RPBE run on TbCu4Cd [F-43m, no. 216], (111) face (remark: on the Tb side of (111), C next to Tb, H to Cu and Tb) finished: dissociative adsorption barrier of gas-phase CH4 (RPBE) = 1.12 eV, RPBE energy of the CH4 dissociation transition state relative to the gas-phase molecule and clean surface = 1.12 eV, dissociative chemisorption energy of CH4 with fragments on neighbouring sites at the RPBE level = 0.55 eV